Relaxed structures from a DFT study of these cases:
- C on O's site with added H near the interface of amorphous SiO2 on amorphous InGaZnO4
- C on O's site near the interface of amorphous SiO2 on amorphous InGaZnO4

They can include metastable forms and reference structures, such as a clean host or a free molecule. Learned potentials proposed many of the starting structures, and made any amorphous part.

A periodic cell (CGa20HIn20O149Si35Zn20, charge +6, net moment 1 μB), relaxed in r2SCAN:
246
Lattice="11 0 0 0 11 0 0 0 26.3236" pbc="T T T"
O 4.589 10.151 0.125
Si 8.951 9.815 0.178
Zn 0.556 5.643 0.281
In 5.661 5.637 0.269
O 6.59 1.731 0.352
O 4.641 3.729 0.387
O 2.144 2.16 0.502
O 1.746 7.311 0.582
Ga 6.272 10.99 0.579
O 1.982 10.133 0.71
Zn 8.669 2.023 0.765
O 9.666 5.784 0.885
O 9.662 8.664 0.993
O 8.889 0.148 1.156
Zn 2.922 3.656 1.499
O 1.196 4.609 1.84
O 6.778 6.829 1.819
Ga 1.422 8.585 1.95
In 1.756 0.774 2.007
O 9.09 3.18 2.223
Zn 4.511 9.7 2.203
In 9.049 7.177 2.254
O 6.236 10.601 2.378
O 5.141 5.547 2.539
Ga 10.806 3.6 2.671
C 5.927 6.557 2.754
O 3.155 8.549 2.792
O 0.243 7.474 2.96
Zn 8.253 10.71 2.974
O 3.54 0.269 3.147
O 0.568 1.954 3.184
O 6.082 2.656 3.158
O 0.966 10.049 3.294
O 3.173 3.292 3.42
Zn 1.153 5.799 3.559
Zn 7.925 2.989 3.719
O 8.574 8.9 3.654
O 5.786 7.298 3.783
Ga 4.884 3.816 3.884
In 5.483 0.844 4.086
O 8.629 6.163 4.148
O 10.711 4.636 4.201
H 9.425 5.529 4.192
Zn 3.817 7.386 4.171
Ga 2.584 10.153 4.335
O 8.481 1.054 4.385
In 10.473 8.666 4.554
Zn 7.011 8.825 4.75
In 10.771 0.921 4.803
O 2.546 6.182 4.782
O 5.567 10.016 5.05
Ga 2.728 2.361 5.072
O 2.011 0.639 5.445
O 4.564 2.276 5.433
O 4.961 4.925 5.388
O 7.434 3.621 5.555
O 3.039 8.826 5.572
O 10.475 10.215 5.876
O 0.128 7.332 6.015
Zn 10.912 4.161 6.082
In 7.751 5.734 6.055
O 1.978 3.659 6.177
Ga 3.201 5.119 6.214
O 10.3 2.295 6.271
In 8.208 1.7 6.449
Ga 1.846 7.728 6.514
O 6.836 7.966 6.571
Ga 5.664 3.641 6.665
Zn 4.914 8.807 6.672
O 9.556 5.301 7.109
O 6.282 2.024 7.397
O 2.536 6.322 7.419
In 2.234 10.771 7.604
Ga 10.284 6.931 7.659
O 4.347 10.307 7.681
O 4.151 4.279 7.824
O 6.701 4.968 7.799
Zn 10.123 10.193 7.828
O 8.053 10.899 7.856
Ga 4.887 1.014 7.952
O 3.148 1.637 7.997
Ga 7.593 9.009 7.965
O 9.326 8.423 8.099
O 1.547 8.821 8.072
Zn 10.72 2.102 8.263
O 8.773 2.393 8.443
O 0.466 0.377 8.512
Ga 2.647 3.342 8.452
O 4.446 7.783 8.677
O 0.822 3.624 8.776
Ga 7.937 4.019 8.854
Zn 5.223 5.967 8.907
O 0.333 6.524 9.095
Ga 7.484 1.117 9.383
In 2.386 7.204 9.39
O 5.556 0.699 9.685
O 6.924 9.061 9.675
Ga 10.833 4.878 9.758
In 4.86 9.513 9.864
O 6.913 3.008 10.025
O 8.968 5.056 9.957
Zn 0.957 9.638 10.109
O 2.869 10.329 10.078
O 3.244 3.011 10.315
Zn 5.126 2.662 10.489
O 3.522 5.865 10.54
O 6.237 6.196 10.657
O 10.265 10.211 10.655
O 8.108 0.6 11.05
In 2.665 1.108 11.011
In 8.419 9.371 11.138
O 1.529 8.138 11.265
O 9.786 2.658 11.41
O 0.634 5.022 11.385
Ga 7.902 5.816 11.372
Zn 2.533 4.441 11.494
Ga 10.202 0.836 11.648
Ga 4.795 6.557 11.739
O 8.96 7.282 11.752
O 0.966 1.413 12.015
In 7.817 2.62 12.018
O 4.621 8.445 12.028
O 5.679 2.314 12.303
In 0.143 6.872 12.395
Zn 10.835 3.76 12.706
O 7.447 4.594 12.673
O 3.458 0.993 12.953
O 7.529 9.334 13.03
In 2.573 8.756 13.087
O 4.43 5.461 13.198
O 9.773 10.947 13.296
O 2.259 4.031 13.397
Si 4.965 1.374 13.476
O 2.098 6.718 13.491
O 10.169 5.452 13.639
Ga 5.671 9.077 13.602
O 5.798 10.989 13.593
Zn 8.52 7.802 13.73
O 10.448 8.372 13.722
O 1.284 10.257 13.868
Zn 7.783 0.083 13.971
Si 2.933 5.399 13.998
In 1.66 1.587 14.079
O 8.094 2.009 14.096
In 5.926 4.061 14.109
O 10.752 2.566 14.21
Si 10.716 9.909 14.156
O 6.39 7.495 14.329
O 3.974 9.093 14.597
O 4.978 2.363 14.722
Si 9.361 2.511 15.043
Si 9.67 5.412 15.184
O 8.523 6.61 15.357
O 8.954 4.006 15.504
O 3.27 5.468 15.55
Si 6.851 6.628 15.642
O 6.294 5.157 15.706
O 10.214 10.069 15.694
O 2.039 1.896 15.998
O 10.915 5.642 16.157
Si 3.921 9.599 16.185
O 5.252 10.508 16.243
O 9.579 1.554 16.311
O 7.763 10.741 16.398
O 2.6 10.415 16.579
Si 9.362 0.004 16.71
O 6.502 7.378 17.016
O 4.244 3.586 17.072
Si 3.439 4.963 17.089
Si 6.373 0.097 17.232
Si 2.331 0.911 17.223
O 4.075 8.361 17.18
O 6.169 1.685 17.433
O 1.937 4.828 17.683
Si 0.45 5.466 17.669
Si 5.13 7.369 17.9
Si 4.822 2.416 17.998
O 4.345 5.969 17.984
O 3.652 1.299 18.101
O 9.744 10.754 18.243
O 1.091 0.889 18.258
O 0.514 6.968 18.272
O 10.433 4.549 18.54
O 6.326 10.364 18.663
Si 10.75 0.705 19.121
O 9.915 2.075 19.372
O 5.223 3.062 19.44
O 5.614 7.905 19.353
Si 1.028 7.371 19.734
O 2.526 7.999 19.701
Si 10.207 3.59 19.819
Si 5.778 9.441 19.859
O 3 4.194 20.32
O 0.036 8.435 20.431
O 4.302 9.835 20.428
O 0.117 0.051 20.551
Si 4.547 3.896 20.621
O 0.539 3.508 20.737
O 1.076 6.05 20.663
O 9.005 4.198 20.785
O 5.239 5.345 20.931
Si 3.225 8.753 20.955
Si 1.642 4.611 21.065
O 6.767 9.586 21.13
Si 0.471 9.7 21.345
O 2.044 9.532 21.753
O 3.938 7.589 21.896
O 4.646 3.056 22.016
Si 4.948 6.358 22.139
O 6.101 0.926 22.245
Si 8.653 3.973 22.33
Si 6.63 10.431 22.5
O 7.229 3.288 22.571
O 6.389 6.967 22.621
O 1.904 4.683 22.668
O 10.651 9.674 22.735
Si 5.891 2.405 22.792
O 9.878 3.189 23.024
O 8.131 10.567 23.103
O 8.504 5.38 23.324
O 4.38 5.473 23.441
Si 7.691 6.797 23.531
O 8.698 8.039 23.508
Si 9.304 9.575 23.556
O 5.615 9.77 23.583
Si 2.932 4.828 23.859
O 5.544 2.426 24.4
Si 10.533 3.087 24.493
O 0.718 2.002 24.568
O 2.951 3.392 24.64
O 2.905 0.591 24.927
O 2.413 5.98 24.938
O 10.935 4.592 25.029
O 2.87 8.807 24.971
O 7.097 6.755 25.103
In 5.838 8.523 25.07
O 9.671 10.007 25.086
Si 2.206 2.055 25.18
O 9.268 2.763 25.475
In 8.845 4.916 25.586
Si 2.837 7.339 25.696
Si 3.042 10.225 25.764
Si 5.847 2.943 25.879
O 6.934 4.181 25.923
O 4.449 7.236 26.134
O 7.292 9.61 26.212

A periodic cell (CGa20HIn20O149Si35Zn20, charge +7), relaxed in r2SCAN:
246
Lattice="11 0 0 0 11 0 0 0 26.3236" pbc="T T T"
O 6.099 3.98 0.112
O 4.18 10.214 0.079
Zn 0.558 5.615 0.227
Ga 6.013 10.65 0.186
Si 8.893 9.443 0.28
O 1.48 7.305 0.396
Zn 8.573 1.596 0.534
In 4.576 5.372 0.453
O 1.662 10.126 0.767
O 2.487 2.333 0.925
O 9.77 8.361 1.183
O 8.779 10.798 1.208
O 5.873 6.944 1.325
O 8.344 5.299 1.376
H 8.313 4.39 1.807
O 0.526 4.621 1.91
Ga 0.861 8.549 1.856
Zn 4.05 9.465 1.919
In 1.683 0.786 2.08
O 8.667 2.877 2.077
O 5.864 10.404 2.076
Zn 2.196 3.778 2.218
O 3.878 4.891 2.381
In 9.125 6.8 2.496
C 6.203 7.362 2.464
O 7.316 8.033 2.632
Ga 10.311 3.426 2.715
O 2.7 8.29 2.732
Zn 7.651 10.314 2.832
O 0.183 1.838 3.01
O 5.702 2.267 3.095
O 0.651 10.028 3.149
O 3.313 10.896 3.14
O 10.978 7.333 3.307
Zn 3.494 6.638 3.412
Zn 7.601 2.261 3.544
O 5.487 7.151 3.527
Ga 4.523 3.542 3.625
O 2.824 2.776 3.816
In 5.161 0.447 3.976
O 9.963 4.628 4.103
O 8.351 0.468 4.206
Ga 2.218 9.76 4.168
Zn 0.642 5.629 4.302
In 10.562 0.455 4.512
O 8.347 6.844 4.732
O 2.482 5.919 4.902
O 5.917 9.737 4.895
Zn 6.736 7.966 4.995
O 4.86 4.353 5.249
In 10.023 7.997 5.227
O 1.724 0.334 5.357
O 7.394 3.002 5.358
Ga 2.623 1.953 5.521
In 8.396 4.843 5.572
O 2.886 8.801 5.573
O 4.42 1.435 5.73
O 10.662 9.771 5.78
O 10.145 1.843 5.99
O 0.32 6.645 6.128
Ga 3.375 4.817 6.327
Zn 4.78 9.115 6.308
Ga 2.113 7.309 6.422
In 8.21 1.244 6.476
O 1.948 3.496 6.513
Ga 5.828 3.392 6.597
Zn 10.934 3.241 6.972
O 6.272 7.882 7.007
O 9.644 4.726 7.234
O 6.943 4.777 7.282
In 1.998 10.323 7.318
O 3.462 6.363 7.355
O 8.278 10.389 7.412
O 6.288 1.695 7.469
O 9.272 7.88 7.638
Ga 4.572 0.896 7.67
Zn 10.128 9.785 7.679
O 2.747 1.31 7.767
O 4.263 3.755 7.786
Ga 10.376 6.381 7.792
O 4.151 10.083 7.787
O 1.54 8.334 7.902
Ga 7.577 8.789 7.997
O 8.667 2.23 8.448
Zn 5.333 6.758 8.36
Ga 2.421 2.963 8.467
Ga 8.073 4.05 8.603
O 0.41 10.827 8.591
O 0.514 3.019 8.923
O 0.653 5.806 8.928
Zn 10.244 1.378 9.357
Ga 6.816 1.574 9.363
In 2.268 7.084 9.503
O 5.067 0.819 9.582
O 4.262 7.843 9.616
O 7.03 9.205 9.694
O 6.682 3.41 9.803
Zn 4.868 4.211 9.79
O 9.034 5.127 9.781
Ga 10.798 4.427 9.997
In 4.881 9.748 10.034
O 3.183 3.105 10.16
O 6.253 6.207 10.247
Zn 1.018 10.067 10.402
O 3.524 5.631 10.57
O 7.745 0.897 10.774
O 10.374 0.056 10.89
O 1.339 8.252 11.027
O 2.967 10.409 10.978
Ga 7.935 6.037 11.078
In 8.476 9.94 11.108
In 3.448 1.4 11.327
Ga 4.818 6.852 11.323
O 9.836 2.886 11.376
O 0.586 5.121 11.505
Zn 2.395 4.316 11.575
O 8.973 7.473 11.594
In 7.674 2.731 11.871
O 1.492 2.046 12.117
O 5.537 2.252 12.069
O 4.926 8.686 12.064
Ga 10.759 1.416 12.261
O 7.603 4.776 12.434
In 0.267 7.109 12.415
Zn 10.42 4.208 12.81
In 2.86 9.175 12.906
O 4.713 5.944 13.045
O 7.701 9.691 12.972
O 2.332 7.085 13.329
O 3.643 1.232 13.449
O 9.946 0.249 13.479
O 2.605 4.401 13.51
Zn 8.591 7.994 13.543
Si 5.216 1.666 13.587
O 10.443 8.608 13.623
Ga 5.888 9.337 13.643
O 1.39 10.37 13.695
O 6.03 0.279 13.83
O 10.225 5.844 13.773
Si 3.268 5.86 13.899
O 8.275 2.305 13.987
O 10.851 2.779 14.049
In 6.175 4.643 14.02
Zn 7.969 0.337 14.152
In 2.044 2.406 14.234
Si 10.887 10.07 14.166
O 6.789 7.836 14.393
O 5.463 2.857 14.603
O 4.194 9.313 14.595
Si 9.499 2.732 15.016
Si 9.864 5.716 15.369
O 9.218 4.235 15.546
O 3.647 5.908 15.456
O 6.562 5.537 15.734
O 8.802 6.919 15.656
O 10.455 10.167 15.727
Si 7.154 7.003 15.772
O 9.769 1.696 16.209
O 1.995 2.254 16.204
O 0.19 5.872 16.243
Si 4.103 9.833 16.175
O 5.487 10.629 16.377
O 7.979 10.913 16.437
O 2.848 10.782 16.472
Si 9.598 0.147 16.687
O 4.544 3.869 16.884
Si 3.806 5.288 16.968
O 6.668 7.816 17.057
O 4.136 8.597 17.205
Si 6.601 0.292 17.312
Si 2.528 1.182 17.277
O 6.399 1.893 17.352
O 2.329 5.133 17.584
Si 0.788 5.552 17.713
Si 5.095 2.727 17.875
Si 5.289 7.702 17.918
O 4.688 6.217 17.959
O 3.882 1.662 18.059
O 9.99 10.858 18.2
O 1.407 0.904 18.41
O 10.953 4.354 18.4
O 0.63 6.871 18.627
O 6.559 10.692 18.823
Si 0.007 0.681 19.167
O 5.585 3.453 19.251
O 5.739 8.227 19.383
O 10.214 2.062 19.455
Si 10.709 3.547 19.763
O 2.636 8.072 19.839
Si 5.862 9.75 19.942
Si 1.226 7.285 20.054
O 4.321 10.126 20.328
O 3.416 4.283 20.436
Si 5.001 4.149 20.561
O 0.215 10.914 20.558
O 1.03 3.398 20.694
O 9.631 4.339 20.704
O 0.216 8.28 20.832
O 5.542 5.659 20.923
O 1.482 5.987 21.004
Si 3.358 8.99 20.961
Si 2.05 4.497 21.234
O 6.661 9.765 21.356
Si 0.612 9.697 21.515
O 2.205 9.695 21.85
O 5.363 3.253 21.861
O 4.23 7.941 21.894
O 7.995 2.804 22.05
Si 5.136 6.643 22.113
Si 9.13 3.937 22.158
Si 6.535 2.505 22.632
O 6.188 0.956 22.754
O 6.545 7.211 22.789
Si 6.685 10.428 22.827
O 2.33 4.316 22.85
O 8.463 5.241 22.927
O 10.812 9.829 22.916
O 10.311 3.419 23.156
O 8.234 10.404 23.303
O 4.461 5.831 23.401
Si 7.981 6.689 23.39
O 9.044 7.873 23.354
Si 9.463 9.434 23.645
Si 3.007 5.277 23.93
O 5.774 9.789 24.044
O 6.569 3.109 24.183
O 2.03 6.559 24.238
Si 10.611 3.456 24.733
O 2.391 9.07 24.834
In 5.904 7.989 24.949
O 7.449 6.469 24.968
O 2.3 0.756 25.132
O 1.108 2.967 25.117
O 4.192 2.347 25.263
O 10.332 4.998 25.289
O 9.727 9.613 25.251
O 3.134 4.61 25.447
Si 2.472 7.575 25.399
Si 5.748 2.647 25.508
O 9.308 2.772 25.535
Si 2.556 2.311 25.598
In 8.136 4.627 25.68
O 4.07 7.285 25.841
Si 2.642 10.344 25.77
O 6.555 1.37 26.184
O 7.257 9.196 26.259

A periodic cell (CGa20HIn20O149Si35Zn20, charge +7), relaxed in r2SCAN:
246
Lattice="11 0 0 0 11 0 0 0 26.3236" pbc="T T T"
O 6.549 1.722 0.043
Si 8.374 9.612 0.013
O 4.131 10.425 0.172
Ga 5.848 0.081 0.349
O 1.462 7.498 0.338
In 4.617 5.654 0.362
Zn 8.589 1.835 0.538
O 6.042 7.441 0.625
Zn 0.174 6.017 0.796
O 1.632 10.316 0.838
O 2.622 2.428 0.998
O 8.758 10.873 0.976
O 8.095 8.273 1.098
O 8.669 5.588 1.366
C 6.956 7.67 1.446
H 8.538 4.692 1.762
Ga 1.188 8.703 1.87
Zn 2.257 3.939 2.108
Zn 4.335 9.555 2.053
O 6.067 10.488 2.104
In 1.823 0.949 2.225
O 8.695 2.976 2.168
O 0.552 4.661 2.23
O 3.943 5.143 2.33
O 0.041 7.311 2.523
O 6.85 7.268 2.644
O 2.933 8.398 2.724
Zn 8.017 10.598 2.813
Ga 10.286 3.469 2.946
O 5.627 2.488 3.029
In 9.034 6.955 3.022
O 0.163 1.837 3.095
O 3.495 0.043 3.177
O 0.868 10.063 3.298
Zn 3.224 6.647 3.35
Zn 7.475 2.615 3.581
Ga 4.509 3.745 3.615
O 2.834 2.907 3.735
O 8.718 9.056 3.722
In 5.405 0.574 4.041
O 9.689 4.917 4.079
Zn 0.445 5.855 4.141
Ga 2.487 9.876 4.228
O 7.544 0.754 4.315
Zn 6.834 8.414 4.476
In 10.876 0.499 4.717
O 5.351 9.494 4.656
O 2.233 6.048 4.839
O 8.103 6.994 5.032
O 4.703 4.554 5.276
O 1.935 0.497 5.384
Ga 2.752 2.143 5.439
O 7.2 3.218 5.476
O 9.902 1.996 5.705
In 8.139 5.047 5.703
In 9.407 8.687 5.656
O 2.787 8.851 5.676
O 4.548 1.682 5.787
O 10.966 7.055 5.93
O 10.913 9.976 6.138
Ga 3.148 4.97 6.274
O 1.936 3.503 6.44
Ga 1.75 7.503 6.383
Zn 4.715 8.841 6.384
In 8.041 1.289 6.465
Ga 5.636 3.432 6.645
O 8.11 10.174 6.768
O 6.226 7.859 7.133
Zn 10.548 3.073 7.151
O 9.513 4.849 7.231
O 2.908 6.423 7.343
In 1.952 10.491 7.357
O 6.743 4.869 7.518
Ga 10.267 6.474 7.612
Ga 4.612 0.885 7.696
O 6.257 1.759 7.698
O 4.17 10.09 7.743
O 4.128 3.92 7.811
O 2.817 1.337 7.912
O 9.217 8.029 7.887
O 1.368 8.536 8.012
Ga 7.458 8.939 7.955
Zn 10.491 9.488 8.111
O 8.889 2.378 8.23
Ga 2.392 3.052 8.38
Zn 5.832 6.556 8.5
Ga 7.95 3.948 8.677
O 0.358 0.016 8.787
O 0.563 3.199 8.837
O 0.466 6.065 8.889
In 2.315 7.043 9.388
O 4.365 7.648 9.484
O 4.861 0.689 9.726
Zn 9.912 1.312 9.656
Zn 4.784 4.189 9.733
O 6.978 9.34 9.658
Ga 10.829 4.588 9.825
Ga 6.434 1.571 9.942
O 6.579 3.412 9.879
O 8.986 4.881 9.929
In 4.78 9.58 9.943
O 3.137 3.038 10.158
O 6.378 6.224 10.407
Zn 0.94 9.865 10.426
O 8.026 0.881 10.488
O 3.541 5.571 10.541
O 2.86 10.162 10.89
O 1.358 8.061 11.042
In 3.099 1.188 11.065
In 8.419 9.834 11.127
O 10.339 10.711 11.107
Ga 8.012 5.89 11.217
Ga 4.825 6.755 11.325
O 0.625 5.007 11.409
O 9.948 2.541 11.469
Zn 2.457 4.276 11.533
O 9.057 7.326 11.685
O 6.004 1.911 11.926
O 4.867 8.56 12.021
In 7.971 2.673 12.066
O 1.427 1.817 12.171
Ga 10.76 1.086 12.438
In 0.215 6.959 12.409
O 7.615 4.668 12.558
Zn 10.862 3.927 12.819
In 2.783 9.001 12.852
O 4.644 5.795 13.029
O 7.65 9.526 12.964
O 3.742 1.073 13.057
Si 5.3 1.454 13.348
O 2.274 6.935 13.332
O 2.524 4.246 13.479
Zn 8.6 7.894 13.603
Ga 5.837 9.165 13.618
O 9.888 0.013 13.68
O 1.363 10.247 13.725
O 10.408 5.559 13.78
O 10.486 8.399 13.781
O 6.015 0.102 13.859
Si 3.199 5.711 13.885
In 6.091 4.52 14.015
O 8.302 2.132 14.122
O 10.91 2.524 14.113
In 2.209 2.151 14.181
Zn 7.939 0.151 14.267
O 5.283 2.717 14.312
Si 10.905 9.867 14.314
O 6.726 7.656 14.367
O 4.131 9.167 14.526
Si 9.571 2.566 15.094
Si 9.928 5.543 15.342
O 3.581 5.765 15.436
O 8.791 6.724 15.486
O 9.304 4.071 15.601
O 6.56 5.339 15.736
Si 7.148 6.808 15.723
O 10.553 9.998 15.893
O 2.002 2.009 16.132
Si 4.087 9.634 16.121
O 9.823 1.554 16.309
O 0.152 5.805 16.331
O 5.496 10.398 16.292
O 8.009 10.78 16.363
O 2.839 10.565 16.485
O 4.454 3.694 16.742
Si 9.623 0.008 16.757
Si 3.76 5.132 16.939
O 6.712 7.61 17.032
O 6.326 1.754 17.139
O 4.149 8.363 17.094
Si 6.584 0.161 17.177
Si 2.497 0.973 17.265
O 2.304 4.98 17.607
Si 5.041 2.573 17.746
Si 0.773 5.455 17.785
O 4.696 6.034 17.902
Si 5.306 7.521 17.861
O 3.858 1.49 18.005
O 9.892 10.774 18.303
O 1.358 0.73 18.391
O 10.931 4.279 18.506
O 0.69 6.786 18.689
O 6.585 10.611 18.68
O 5.558 3.344 19.071
Si 10.987 0.547 19.237
O 5.728 8.143 19.29
O 10.285 1.963 19.582
O 2.664 8.19 19.736
Si 5.935 9.67 19.817
Si 10.711 3.477 19.88
Si 1.413 7.202 20.058
O 4.442 10.122 20.301
Si 5.07 3.956 20.465
O 3.511 3.641 20.642
O 0.191 10.697 20.583
O 5.2 5.568 20.689
O 1.018 3.391 20.822
O 9.626 4.259 20.833
O 1.967 5.873 20.826
Si 3.418 9.026 20.909
O 0.408 8.054 21.01
O 6.911 9.742 21.095
Si 2.214 4.338 21.275
O 5.961 3.314 21.632
Si 0.682 9.55 21.595
O 4.237 7.897 21.758
O 2.284 9.708 21.848
Si 5.122 6.583 21.916
O 6.654 7.021 22.288
O 8.388 2.571 22.407
Si 9.294 3.896 22.355
O 6.351 0.895 22.594
Si 6.802 2.417 22.627
Si 6.751 10.334 22.585
O 2.42 4.366 22.907
O 10.86 9.685 23.006
O 8.449 5.119 23.111
O 9.116 7.713 23.062
Si 7.927 6.654 23.18
O 10.572 3.697 23.332
O 4.541 5.932 23.347
O 8.225 10.2 23.277
O 5.581 9.615 23.433
Si 9.451 9.214 23.586
Si 3.061 5.436 23.905
O 6.552 3.065 24.116
O 2.07 6.735 24.095
O 7.341 6.714 24.742
In 5.709 8.168 24.752
Si 10.735 3.764 24.929
O 2.332 9.273 24.858
O 2.308 0.925 25.172
O 4.231 2.53 25.331
O 1.182 3.183 25.339
Si 2.382 7.728 25.314
O 9.479 9.179 25.27
O 3.225 4.827 25.425
Si 5.786 2.907 25.498
O 10.462 5.3 25.486
O 9.362 3.083 25.623
In 8.249 5.005 25.645
Si 2.61 2.452 25.671
O 3.967 7.487 25.768
O 6.87 9.808 25.783
Si 2.608 10.51 25.831
O 6.182 4.327 26.273

A periodic cell (CGa20HIn20O149Si35Zn20, charge +7), relaxed in HSE06:
246
Lattice="11 0 0 0 11 0 0 0 26.3236" pbc="T T T"
Si 8.908 9.809 0.147
O 4.555 10.184 0.076
Zn 0.537 5.662 0.235
O 6.562 1.754 0.332
In 5.658 5.67 0.262
O 4.638 3.777 0.368
Ga 6.235 0.008 0.494
O 2.18 2.128 0.471
O 1.724 7.307 0.498
Zn 8.657 2.005 0.702
O 1.967 10.123 0.66
O 9.646 5.765 0.884
O 9.581 8.642 0.959
O 8.863 0.137 1.129
Zn 2.908 3.65 1.454
O 1.179 4.594 1.785
O 6.766 6.844 1.832
In 1.724 0.747 1.941
Ga 1.485 8.552 1.895
Zn 4.485 9.713 2.12
O 9.067 3.171 2.165
In 9.047 7.168 2.228
O 6.202 10.648 2.306
Ga 10.779 3.599 2.585
O 5.147 5.574 2.562
O 3.234 8.422 2.581
C 5.931 6.582 2.772
O 0.258 7.469 2.904
Zn 8.216 10.7 2.937
O 3.516 0.248 3.108
O 0.484 1.909 3.057
O 6.057 2.733 3.111
O 1.023 10.003 3.251
O 3.171 3.315 3.392
Zn 1.155 5.775 3.513
O 8.625 8.89 3.627
Zn 7.916 2.956 3.656
Ga 4.864 3.893 3.839
O 5.792 7.318 3.795
In 5.44 0.927 3.94
O 10.694 4.621 4.131
Zn 3.76 7.388 4.061
H 9.415 5.523 4.164
O 8.61 6.141 4.159
O 8.474 1.059 4.355
Ga 2.519 10.3 4.375
In 10.549 8.69 4.474
O 2.568 6.148 4.72
Zn 7.096 8.817 4.75
In 10.751 0.996 4.766
O 5.78 10.208 4.984
Ga 2.737 2.427 5.062
O 1.929 0.774 5.357
O 4.561 2.279 5.388
O 4.961 4.91 5.399
O 7.413 3.552 5.516
O 3.082 8.899 5.454
O 10.451 10.252 5.754
Zn 10.946 4.161 6.009
In 7.814 5.562 6.023
O 0.248 7.431 5.983
O 10.249 2.328 6.237
O 1.977 3.721 6.152
Ga 3.204 5.162 6.202
In 8.177 1.668 6.423
Zn 4.986 9.115 6.386
Ga 1.945 7.845 6.536
Ga 5.614 3.594 6.641
O 6.748 8.111 6.579
O 9.631 5.354 7.01
O 6.254 1.992 7.366
O 2.756 6.474 7.373
Ga 10.353 6.966 7.577
O 6.719 4.939 7.75
O 4.329 10.241 7.728
Zn 10.151 10.172 7.701
O 4.137 4.262 7.847
O 8.037 10.902 7.833
Ga 4.892 0.963 7.94
O 3.172 1.636 7.918
In 2.246 10.77 7.945
O 9.333 8.421 7.979
Ga 7.597 9.02 7.978
O 1.549 8.823 8.104
Zn 10.687 2.134 8.228
O 8.734 2.388 8.408
O 0.379 0.397 8.473
Ga 2.662 3.301 8.511
O 0.834 3.611 8.793
Ga 7.882 3.976 8.886
Zn 5.189 5.93 8.923
O 0.378 6.477 9.008
O 4.378 7.724 9.096
Ga 7.493 1.078 9.372
In 2.377 7.153 9.446
O 5.544 0.638 9.666
Ga 10.825 4.886 9.743
O 6.966 9.049 9.691
O 8.954 5.031 9.926
In 4.899 9.501 9.95
O 6.873 2.944 10.015
O 2.82 10.38 10.122
O 3.2 2.904 10.349
Zn 0.932 9.563 10.327
Zn 5.092 2.586 10.498
O 3.431 5.74 10.606
O 6.203 6.101 10.666
O 10.273 10.232 10.758
O 8.056 0.551 11.037
In 2.644 1.066 11.217
In 8.412 9.384 11.2
O 1.536 8.042 11.323
O 9.705 2.591 11.43
O 0.554 4.999 11.41
Ga 7.883 5.787 11.371
Zn 2.443 4.359 11.54
Ga 4.736 6.53 11.696
Ga 10.229 0.833 11.77
O 8.922 7.258 11.764
In 7.745 2.515 12.039
O 0.953 1.507 12.14
O 4.609 8.418 12.093
O 5.646 2.218 12.287
In 0.117 6.839 12.476
O 7.452 4.523 12.647
Zn 10.617 3.774 12.688
O 3.436 1.042 13.113
O 7.509 9.346 13.062
O 4.452 5.484 13.227
In 2.584 8.659 13.209
O 9.771 10.936 13.373
Si 4.981 1.377 13.546
O 2.323 3.99 13.464
O 2.08 6.648 13.546
O 10.098 5.449 13.682
O 10.39 8.347 13.745
Ga 5.671 9.057 13.659
O 5.777 10.978 13.678
Zn 8.482 7.783 13.769
O 1.285 10.143 13.808
Si 2.984 5.379 14.043
Zn 7.769 0.051 14.119
O 8.1 1.993 14.122
In 5.984 4.123 14.142
In 1.705 1.907 14.171
O 10.723 2.647 14.245
Si 10.735 9.873 14.182
O 6.452 7.51 14.405
O 5.061 2.426 14.732
O 4.002 9.042 14.671
Si 9.342 2.514 15.082
Si 9.655 5.397 15.249
O 8.544 6.609 15.454
O 8.919 3.999 15.562
O 3.316 5.446 15.588
Si 6.883 6.642 15.728
O 10.259 10.041 15.728
O 6.306 5.181 15.758
O 2.031 1.916 16.099
O 10.942 5.608 16.162
Si 3.945 9.588 16.245
O 9.607 1.53 16.315
O 5.281 10.484 16.288
O 7.792 10.738 16.4
O 2.629 10.423 16.599
Si 9.401 10.984 16.728
O 4.259 3.57 17.117
Si 3.468 4.952 17.133
O 6.517 7.391 17.089
Si 6.404 0.08 17.266
Si 2.349 0.895 17.283
O 4.089 8.365 17.254
O 6.188 1.664 17.465
O 1.958 4.839 17.701
Si 0.47 5.466 17.681
Si 4.845 2.398 18.034
O 4.369 5.962 18.02
Si 5.143 7.365 17.961
O 3.679 1.281 18.143
O 1.118 0.838 18.319
O 0.521 6.971 18.272
O 9.756 10.746 18.262
O 10.445 4.546 18.532
O 6.377 10.336 18.684
Si 10.756 0.692 19.152
O 9.93 2.071 19.364
O 5.629 7.895 19.411
O 5.254 3.052 19.465
Si 1.039 7.374 19.733
O 2.531 8.01 19.702
Si 10.215 3.587 19.807
Si 5.799 9.439 19.886
O 3.013 4.179 20.309
O 0.05 8.431 20.441
O 4.319 9.84 20.429
O 0.088 0.045 20.588
Si 4.557 3.896 20.623
O 1.101 6.044 20.644
O 0.545 3.507 20.72
O 9.01 4.204 20.758
O 5.24 5.35 20.922
Si 3.234 8.765 20.95
Si 1.653 4.602 21.044
O 6.784 9.599 21.15
Si 0.481 9.693 21.356
O 2.058 9.548 21.745
O 3.94 7.6 21.893
O 4.648 3.065 22.02
Si 4.944 6.364 22.122
O 6.134 0.957 22.247
Si 8.657 3.988 22.3
Si 6.66 10.465 22.502
O 7.231 3.32 22.55
O 1.907 4.666 22.645
O 6.375 6.981 22.627
Si 5.905 2.431 22.784
O 10.681 9.646 22.756
O 9.877 3.201 22.993
O 8.166 10.589 23.086
O 8.51 5.393 23.297
O 4.378 5.472 23.413
Si 7.698 6.803 23.503
O 8.689 8.053 23.483
Si 9.316 9.577 23.543
O 5.644 9.826 23.592
Si 2.939 4.817 23.826
O 5.56 2.473 24.39
Si 10.519 3.112 24.463
O 0.698 2.029 24.574
O 2.95 3.387 24.62
O 2.862 0.581 24.865
O 2.418 5.97 24.895
O 2.863 8.807 24.92
O 10.902 4.62 24.997
In 5.848 8.504 24.996
Si 2.198 2.052 25.144
O 7.113 6.761 25.08
O 9.661 10.002 25.078
O 9.252 2.795 25.44
In 8.832 4.933 25.561
Si 2.835 7.337 25.632
Si 3.021 10.225 25.705
Si 5.844 2.983 25.869
O 6.931 4.215 25.946
O 4.453 7.241 26.062
O 7.256 9.623 26.165
